First-principles data

NiAg2Zn3 (Cmmm) by r2SCAN → real part of the dielectric constant at a wavelength of 633 nm -7.7, Im(ε) at 633 nm 8.0
Ag₃Pd₂Y₂ (C2/m) by r2SCAN → real part of the dielectric constant at a wavelength of 633 nm -3.0, Im(ε) at 633 nm 12